Computed values

H substituted for one Si atom 5.4 Å below the Si-terminated C49-TiSi₂(021) surface (axes a < c < b, H sits at the side of the vacancy, whose formation is included) was studied in RPBE on rescaled rev-vdW-DF2 geometries (remark: the same calculation in rev-vdW-DF2 missed its lab check on pure metals; the real surface would probably be partly covered by its own adatoms), where its substitution energy (H taken from gaseous ½ H2, Si returned to solid Si) equals 1.50 eV.
Within PBEsol, ZnO in the flat-layer P6_3/mmc-type hexagonal structure (planarity imposed), cation sites 12.5% occupied by In and 6.25% vacant for charge neutrality (unstressed, disorder represented by a single Zn₃₉In₆O₄₈ quasirandom cell) (remark: not checked against measurements) is found to have an energy relative to the wurtzite phase of 64.8 meV per formula unit.
F-43m ZnTe containing 2.8×10²⁰ cm⁻³ of I_Te defects (1.56% of Te sites) (periodic impurity array (q = 0), undoped r2SCAN+rVV10 latt. params., w/o SOC) was studied in LAK on r²SCAN geometries (remark: the same calculation in HSE06 missed its lab check), where its rise of the absorption edge (undoped host with as many electrons in rigid bands) equals 0.435 eV, its optical effective mass (undoped host with as many electrons in rigid bands) equals 0.234 m_e and its unscreened plasma energy (undoped host with as many electrons in rigid bands) equals 1.28 eV.
An O atom (bonded to 1 In and 3 Zn; 3.56 Å from the defect) at an O vacancy (charge +2; the missing O was bonded to 3 In and 1 Zn; nearest metals In at 2.3 Å, In at 2.4 Å, In at 2.7 Å, Zn at 2.8 Å and Zn at 3.2 Å) in amorphous ternary oxide containing indium and zinc in a mole ratio of 1 to 5 was studied in HSE06 on r²SCAN geometries (remark: such values missed their lab check; a learned potential made the glass; the sign means little, as η is near 1), where its quadrupole coupling C_Q of ¹⁷O equals -2.65 MHz.
Within PBEsol, an anatase TiO₂ supercell of 16 formula units with 2 Y and 1 W substituting for Ti (lowest-energy configuration in the search, zero-stress geometry, symmetry P1, a ≤ b along the parent anatase axes, single-domain crystal at constant strain, 0 K) (remark: the same calculation in r2SCAN+rVV10 missed its lab check; the cell is polar, so this may be a frozen ferroelectric's response) is found to have a permittivity between fields of ±1 MV/cm (along b) of 52.1, a polarization induced by 1 MV/cm (along b, in the stiffer sense) of 4.46 μC/cm², an energy density stored at 1 MV/cm (along b, in the stiffer sense) of 2.21 J/cm³, a polarization induced by 1 MV/cm (along b, in the softer sense) of 4.58 μC/cm² and an energy density stored at 1 MV/cm (along b, in the softer sense) of 2.29 J/cm³.
A Cl atom (bonded to 3 W of the surface) of the adsorbed product of the step BCl3 → BCl2* + Cl* on bare (110)-oriented tungsten surface (0.88 nm⁻² coverage) was studied in r²SCAN ΔSCF on r²SCAN+rVV10 geometries (remark: not checked against measurements; the product may have lower forms), where its core-level Cl 2p3/2 binding-energy shift (relative to Cl bonded to B in gaseous BCl3, after adding the adsorbate-free surface's work function) equals -2.32 eV, its initial-state part of the Cl 2p3/2 shift (relative to Cl bonded to B in gaseous BCl3, after adding the adsorbate-free surface's work function) equals 1.16 eV and its final-state (screening) part of the Cl 2p3/2 shift (relative to Cl bonded to B in gaseous BCl3, after adding the adsorbate-free surface's work function) equals -3.48 eV.
An ordered monolayer of the carboxylic acid C11H5F17O2 (R-COOH → RCOO* + H*, R = 1H,1H,2H,2H-perfluorodecyl, H* on a surface anion) on uncoated wurtzite-phase ZnO (101̄0) (2.98 molecules per square nanometre, with 1 in the computational cell) was studied in rev-vdW-DF2 (remark: not checked against measurements), where its reaction energy per molecule (from the uncoated surface and the gas, negative if favourable) equals -3.01 eV and its reaction energy per area (from the uncoated surface and the gas, negative if favourable) equals -9.0 eV/nm².
An O atom (bonded to 3 In; 3.33 Å from the defect) at an O vacancy (charge 0; the missing O was bonded to 2 In and 2 Ga; nearest metals In at 1.9 Å, Ga at 2.1 Å, Ga at 2.2 Å, In at 2.4 Å and Zn at 2.9 Å) in amorphous 2:1:2 indium-gallium-zinc oxide was studied in r2SCAN (remark: not checked against measurements; a learned potential made the glass; it may ionize in a larger cell; with the core hole its sign may differ), where its initial-state O 1s binding-energy shift (relative to its element's mean in the defect-free film) equals 0.12 eV and its initial-state O 1s binding-energy shift (relative to the same atom without the defect) equals 0.08 eV.
Al(CH₃)₃ on the Al-terminated RuAl(100) surface with a precoverage of 3.1 Cp per nm² (1.61 nm² of surface per periodic cell) was studied in r²SCAN+rVV10//rev-vdW-DF2 (remark: the same calculation in rev-vdW-DF2 missed its lab check on clean surfaces; the clean surface's cell may differ in width; it binds differently on the clean surface), where its change in adsorption energy from the clean surface (positive if weaker) equals 0.98 eV.
An O atom (bonded to 1 Ga and 3 Zn; 2.97 Å from the defect) at an O vacancy (charge +2; the missing O was bonded to 2 In and 1 Ga; nearest metals Ga at 1.8 Å, In at 2.4 Å, In at 2.6 Å, Zn at 3.2 Å and In at 3.5 Å) in amorphous In-Ga-Zn oxide (In:Ga:Zn = 5:1:6) was studied in r2SCAN (remark: not checked against measurements; a learned potential made the glass; without the cell's charged background, about 0.2 eV higher per unit of positive charge; with the core hole its sign may differ), where its initial-state O 1s binding-energy shift (relative to its element's mean in the defect-free film) equals 0.73 eV and its initial-state O 1s binding-energy shift (relative to the same atom without the defect) equals 0.09 eV.
A C atom (in C9H15Pt; bonded to 2 H and C, and to Pt of the surface) of the adsorbed product of the step Pt(MeCp)Me3 → C9H15Pt* + H* (Pt(MeCp)Me3 dissociates at a C-H bond of the ring's methyl) on bare (111)-oriented platinum surface (0.94 nm⁻² coverage) was studied in RPBE ΔSCF on r²SCAN+rVV10 geometries (remark: its lab check passed, but had no case like this; the program warned about the relaxation's electronic state; the product may have lower forms), where its core-level C 1s binding energy (from the Fermi level, calibrated to one measured line) equals 283.89 eV.
Within PBEsol, phosphorus atoms randomly occupying aluminum lattice sites in CuAl₂ in I4/mcm (defect-to-lattice-site ratio 2.9:100, corresponding to 4% of the aluminum positions) is found to have a shortest distance from P to the nearest P of 3.29 Å, a shortest distance from P to the nearest Cu of 2.43 Å, a shortest distance from P to the nearest Al of 2.49 Å, a shortest distance from Cu to the nearest Cu of 2.38 Å, a shortest distance from Cu to the nearest Al of 2.47 Å and a shortest distance from Al to the nearest Al of 2.66 Å.